Calculated properties

formula & case & functional & remark & O 1s binding energy (referenced to the vacuum level of the adsorbate-free surface, calibrated to one measured line) [eV] & XPS chemical shift of O 1s from the substrate component [eV] & initial-state component of the O 1s binding energy shift with respect to the substrate line [eV] & ΔBE_final(O 1s) vs. substrate peak [eV] \\
\hline
α-cristobalite SiO2(101) with 4.9 single silanols per nm² & O atom (in Cl3GaHHfO2; bonded to H and Ga; accepting an H bond from O) of the adsorbed product of the step Ga-O-H* + HfCl4 → Ga-O-HfCl3* + HCl (earlier: GaMe3 binds at O-H and loses Me as CH4, then H2O replaces the grafted group's Me with OH, releasing CH4 (twice)), coverage 0.61 per nm² & r2SCAN ΔSCF on r2SCAN+rVV10 geometries & its lab check passed, but had no case like this; the product may have lower forms & 537.86 & -0.11 & -0.28 & 0.17 \\